We ran DFT (r2SCAN) on an In atom (neighbours O at 2.10, 2.12, 2.13, 2.20, 2.21 and 2.60 Å; nearest metal Ga at 2.92 Å; 4.95 Å from the defect) at an O vacancy (charge +1; the missing O was bonded to 1 In, 1 Ga and 1 Zn; nearest metals Ga at 1.9 Å, Zn at 2.1 Å, Zn at 2.6 Å, In at 3.0 Å and Ga at 3.7 Å) in a-InGaZnO (In:Ga:Zn = 2:1:2) (remark: not checked against measurements; a learned potential made the glass; this method's Ga and In couplings were 30 to 70% too small in two measured radicals; the isotropic part lacks core polarization; this form is never the stable one in HSE06) and found that its isotropic ¹¹⁵In HFCC is 104 MHz, its smallest-magnitude principal value of the ¹¹⁵In hyperfine tensor is 97.0 MHz, its ¹¹⁵In hyperfine interaction along the principal axis of second-strongest coupling is 97.0 MHz and its ¹¹⁵In hyperfine coupling tensor principal component (largest in magnitude) is 117 MHz.
When an In atom (neighbours O at 2.08, 2.16, 2.18, 2.21, 2.28 and 2.31 Å; nearest metal Zn at 3.04 Å; 4.99 Å from the defect) at an O vacancy (charge +1; the missing O was bonded to 4 Zn; nearest metals Zn at 1.9 Å, Zn at 1.9 Å, Zn at 2.0 Å, Zn at 2.4 Å and Zn at 3.4 Å) in amorphous indium-zinc oxide (1:2 In:Zn) is calculated with DFT (r2SCAN) (remark: not checked against measurements; a learned potential made the glass; it may ionize in a larger cell; this method's Ga and In couplings were 30 to 70% too small in two measured radicals; the isotropic part lacks core polarization; this form is never the stable one in HSE06), the isotropic ¹¹⁵In HFCC is 81.9 MHz, the smallest-magnitude principal value of the ¹¹⁵In hyperfine tensor is 80.5 MHz, the ¹¹⁵In hyperfine interaction along the principal axis of second-strongest coupling is 80.6 MHz and the ¹¹⁵In hyperfine coupling tensor principal component (largest in magnitude) is 84.6 MHz.
We ran DFT (r2SCAN) on an In atom (neighbours O at 2.02, 2.08, 2.13, 2.25 and 2.30 Å; nearest metal Zn at 2.98 Å; 5.04 Å from the defect) at an O vacancy (charge +1; the missing O was bonded to 1 In, 1 Ga and 1 Zn; nearest metals Ga at 1.9 Å, Zn at 2.3 Å, In at 2.5 Å, Zn at 3.2 Å and In at 3.4 Å) in amorphous form of InGaZnO4 (remark: not checked against measurements; a learned potential made the glass; it may ionize in a larger cell; this method's Ga and In couplings were 30 to 70% too small in two measured radicals; the isotropic part lacks core polarization; this form is never the stable one in HSE06) and found that its isotropic ¹¹⁵In HFCC is 272 MHz, its smallest-magnitude principal value of the ¹¹⁵In hyperfine tensor is 268 MHz, its ¹¹⁵In hyperfine interaction along the principal axis of second-strongest coupling is 268 MHz and its ¹¹⁵In hyperfine coupling tensor principal component (largest in magnitude) is 281 MHz.
When an In atom (neighbours O at 2.05, 2.06, 2.19, 2.24 and 2.30 Å; nearest metal Zn at 3.06 Å; 4.37 Å from the defect) at an O vacancy (charge +1; the missing O was bonded to 1 Ga and 2 Zn; nearest metals Ga at 1.8 Å, Zn at 2.0 Å, Zn at 2.3 Å, Zn at 3.1 Å and Zn at 3.1 Å) in amorphous In-Ga-Zn oxide (In:Ga:Zn = 1:1:4) is calculated with HSE06 on r2SCAN geometries (remark: not checked against measurements; a learned potential made the glass; this method's Ga and In couplings were 30 to 70% too small in two measured radicals; the isotropic part lacks core polarization; this form is never the stable one in HSE06), the isotropic ¹¹⁵In HFCC is 47.4 MHz, the smallest-magnitude principal value of the ¹¹⁵In hyperfine tensor is 45.4 MHz, the ¹¹⁵In hyperfine interaction along the principal axis of second-strongest coupling is 45.6 MHz and the ¹¹⁵In hyperfine coupling tensor principal component (largest in magnitude) is 51.4 MHz.
We ran HSE06 on r2SCAN geometries on an In atom (neighbours O at 2.11, 2.16, 2.16, 2.22, 2.26 and 2.28 Å; nearest metal Zn at 2.97 Å; 5.42 Å from the defect) at an O vacancy (charge +1; the missing O was bonded to 1 In and 2 Zn; nearest metals Zn at 1.7 Å, Zn at 2.0 Å, In at 2.4 Å, In at 3.4 Å and Zn at 3.6 Å) in amorphous indium-zinc oxide (1:1 In:Zn) (remark: not checked against measurements; a learned potential made the glass; the structure isn't a minimum in HSE06; it may ionize in a larger cell; this method's Ga and In couplings were 30 to 70% too small in two measured radicals; the isotropic part lacks core polarization; this form is never the stable one in HSE06) and found that its isotropic ¹¹⁵In HFCC is 49.4 MHz, its smallest-magnitude principal value of the ¹¹⁵In hyperfine tensor is 47.7 MHz, its ¹¹⁵In hyperfine interaction along the principal axis of second-strongest coupling is 47.9 MHz and its ¹¹⁵In hyperfine coupling tensor principal component (largest in magnitude) is 52.6 MHz.
When an In atom (neighbours O at 2.11, 2.12, 2.16, 2.16 and 2.21 Å; nearest metal Ga at 3.02 Å; 2.36 Å from the defect) at an O vacancy holding two H (charge +1; as H2; the missing O was bonded to 1 In, 2 Ga and 1 Zn; nearest metals Ga at 2.1 Å, Ga at 2.3 Å, In at 2.4 Å, Zn at 2.8 Å and Ga at 3.4 Å) in a-InGaZnO (In:Ga:Zn = 2:3:1) is calculated with LAK on r2SCAN geometries (remark: not checked against measurements; a learned potential made the glass; the isotropic part lacks core polarization; this form is never the stable one in HSE06), the isotropic ¹¹⁵In HFCC is 396 MHz, the smallest-magnitude principal value of the ¹¹⁵In hyperfine tensor is 373 MHz, the ¹¹⁵In hyperfine interaction along the principal axis of second-strongest coupling is 373 MHz and the ¹¹⁵In hyperfine coupling tensor principal component (largest in magnitude) is 441 MHz.
We ran HSE06 on r2SCAN geometries on an In atom (neighbours O at 2.07, 2.07, 2.16, 2.19 and 2.37 Å; nearest metal In at 3.32 Å; 2.62 Å from the defect) at an O vacancy (charge +1; the missing O was bonded to 4 In; nearest metals In at 2.1 Å, In at 2.2 Å, In at 2.6 Å, In at 2.6 Å and In at 3.7 Å) in a-InGaZnO (In:Ga:Zn = 3:1:1) (remark: not checked against measurements; a learned potential made the glass; the structure isn't a minimum in HSE06; it may ionize in a larger cell; this method's Ga and In couplings were 30 to 70% too small in two measured radicals; the isotropic part lacks core polarization; this form is never the stable one in HSE06) and found that its isotropic ¹¹⁵In HFCC is 138 MHz, its smallest-magnitude principal value of the ¹¹⁵In hyperfine tensor is 135 MHz, its ¹¹⁵In hyperfine interaction along the principal axis of second-strongest coupling is 136 MHz and its ¹¹⁵In hyperfine coupling tensor principal component (largest in magnitude) is 143 MHz.
When the metal with the most spin at an O vacancy (charge +1) in a-InGaZnO (In:Ga:Zn = 1:3:2) is calculated with LAK on r2SCAN geometries (remark: not checked against measurements; a learned potential made the glass; the isotropic part lacks core polarization; such forms are almost never the stable ones; some sites may ionize in a larger cell), the isotropic ¹¹⁵In hyperfine coupling (mean over 10 sites where that is In) is 3329 MHz, the isotropic hyperfine coupling constant (hfcc) of indium-115, minimum for the 10 sites in which that atom is indium is 2190 MHz, the highest ¹¹⁵In Fermi contact hyperfine coupling over 10 sites where the metal in question is In is 4731 MHz, the scatter (1σ) of the isotropic ¹¹⁵In hyperfine coupling (over 10 sites where that is In) is 864 MHz, the isotropic ¹¹⁵In hyperfine coupling (mean over the 5 sites where it's bonded to 4 O) is 3800 MHz and the isotropic ¹¹⁵In hyperfine coupling (mean over the 4 sites where it's bonded to 5 O) is 2830 MHz.